First-principles data

According to r2SCAN, MnRuIrSi (space group #216) has a density of 11.97 g/cm³, an energy above competing phases of 10 meV/atom, a cohesive energy of 5.91 eV/atom and a states at Fermi level of 0.36 per eV per atom. At the r2SCAN level, Zr6PtCd (space group #210) shows a density of 8.39 g/cm³, an energy above competing phases of 9 meV/atom, a cohesive energy of 5.47 eV/atom and a states at Fermi level of 0.96 per eV per atom. At the r2SCAN level, TlNiAlBr6 (space group #2) shows a density of 4.35 g/cm³, an energy above competing phases of 49 meV/atom and a cohesive energy of 3.05 eV/atom. According to r2SCAN, Li17Al17As4Se8S20 (space group #111) has a density of 2.62 g/cm³, an energy above competing phases of 37 meV/atom and a cohesive energy of 4.00 eV/atom. According to r2SCAN, BaCa(CO3)2 (space group #150) has a density of 3.70 g/cm³, an energy above competing phases of 0 meV/atom and a cohesive energy of 6.08 eV/atom. In the lab, it shows a density of 3.6 g/cm³ (paralstonite). At the r2SCAN level, InCrO3 (space group #148) shows a density of 6.38 g/cm³, an energy above competing phases of 49 meV/atom and a cohesive energy of 4.98 eV/atom. At the r2SCAN+rVV10 level, CsSc15In14Hf6Se42 (space group #148) shows a density of 5.26 g/cm³, an energy above competing phases of 43 meV/atom and a cohesive energy of 4.68 eV/atom. According to r2SCAN, HfNb2O6 (space group #136) has a density of 7.01 g/cm³, an energy above competing phases of 79 meV/atom and a cohesive energy of 7.08 eV/atom. At the r2SCAN level, Rb2TeCl2F4 (space group #2) shows a density of 3.35 g/cm³, an energy above competing phases of 24 meV/atom and a cohesive energy of 3.37 eV/atom. At the r2SCAN+rVV10 level, BaAg2Se2 (space group I4/mmm) shows a density of 6.92 g/cm³, an energy above competing phases of 9 meV/atom and a cohesive energy of 3.83 eV/atom. At the r2SCAN level, LiAlSnF8 (space group #2) shows a density of 3.20 g/cm³, an energy above competing phases of 62 meV/atom and a cohesive energy of 4.57 eV/atom. According to r2SCAN, Sr2CaBN3 (space group P4/mmm) has a density of 3.85 g/cm³ and a cohesive energy of 4.89 eV/atom. At the r2SCAN level, TiZnGa2 (space group P4/mmm) shows a density of 7.05 g/cm³, an energy above competing phases of 5 meV/atom, a cohesive energy of 3.37 eV/atom and a states at Fermi level of 0.27 per eV per atom. At the r2SCAN level, YOs2B2 (space group Fddd) shows a density of 11.20 g/cm³, an energy above competing phases of -44 meV/atom, a cohesive energy of 7.09 eV/atom and a states at Fermi level of 0.30 per eV per atom. According to r2SCAN, Pb2YNbO6 (space group C2/c) has a density of 7.92 g/cm³, an energy above competing phases of 59 meV/atom and a cohesive energy of 5.82 eV/atom. At the r2SCAN level, Al2O3 (space group #166) shows a density of 3.12 g/cm³ and a cohesive energy of 6.17 eV/atom. In the lab, Al2O3 (phase not stated) shows a density of 3980 kg/m³ (ceramic, 99.5% Al2O3) and a cohesive energy of 3076 kJ/mol, or 6.3761 eV per atom (298 K, enthalpy of atomisation at 298.15 K). According to r2SCAN, NbCoSi (space group #216) has a density of 6.81 g/cm³, an energy above competing phases of 66 meV/atom and a cohesive energy of 5.90 eV/atom. At the r2SCAN level, BiMgTaO6 (space group P-421m) shows a density of 7.79 g/cm³, an energy above competing phases of 41 meV/atom and a cohesive energy of 5.47 eV/atom. At the r2SCAN level, Ni8AgBe3Si4 (space group #221) shows a density of 7.12 g/cm³, a cohesive energy of 4.76 eV/atom and a states at Fermi level of 0.416 per eV per atom. At the r2SCAN level, ScGe2 (space group #63) shows a density of 5.72 g/cm³, an energy above competing phases of 21 meV/atom, a cohesive energy of 4.50 eV/atom and a states at Fermi level of 0.37 per eV per atom. According to r2SCAN+rVV10, Nd3AlBr3 (space group #221) has a density of 5.39 g/cm³, an energy above competing phases of -8 meV/atom and a states at Fermi level of 0.17 per eV per atom. At the r2SCAN level, RbBaZrNbO6 (space group #129) shows a density of 5.93 g/cm³, an energy above competing phases of -6 meV/atom and a cohesive energy of 6.37 eV/atom. According to r2SCAN, Al7BN8 (space group #8) has a density of 3.30 g/cm³, an energy above competing phases of 136 meV/atom and a cohesive energy of 5.82 eV/atom. At the r2SCAN level, Ca7Mn16BeAs16 (space group Cm) shows a density of 4.60 g/cm³, an energy above competing phases of 35 meV/atom and a cohesive energy of 3.71 eV/atom. At the r2SCAN+rVV10 level, K2SbAsF10 (space group P-1) shows a density of 3.57 g/cm³, an energy above competing phases of 23 meV/atom and a cohesive energy of 3.89 eV/atom. At the r2SCAN level, Co15Pt5Cu7Ge (space group P-3m1) shows a density of 11.73 g/cm³, an energy above competing phases of 54 meV/atom, a cohesive energy of 4.72 eV/atom and a states at Fermi level of 0.44 per eV per atom. At the PBEsol level, Ti5Ge3 (space group #140) shows a density of 6.13 g/cm³, an energy above competing phases of 31 meV/atom and a states at Fermi level of 0.67 per eV per atom. At the r2SCAN level, Sr16CrTe15O64 (space group #3) shows a density of 4.97 g/cm³, an energy above competing phases of 15 meV/atom and a cohesive energy of 4.57 eV/atom. At the r2SCAN level, Sc4RuPd3 (space group #123) shows a density of 7.14 g/cm³, an energy above competing phases of 6 meV/atom, a cohesive energy of 5.21 eV/atom and a states at Fermi level of 0.46 per eV per atom. At the r2SCAN level, As2O5 (space group Pnma) shows a density of 4.75 g/cm³ and a cohesive energy of 3.99 eV/atom. Experiment gives As2O5 (P212121) a cohesive energy of 4.0329 eV per atom (0 K). Experiment gives As2O5 (phase not stated) a density of 4.32 g/cm³ (described as amorphous powder). At the r2SCAN+U level, Mg2MoO4 (space group #91) shows a density of 4.39 g/cm³ and an energy above competing phases of 30 meV/atom. At the r2SCAN+rVV10 level, BiAl2Se4 (space group #126) shows a density of 5.09 g/cm³, an energy above competing phases of -38 meV/atom and a cohesive energy of 3.83 eV/atom.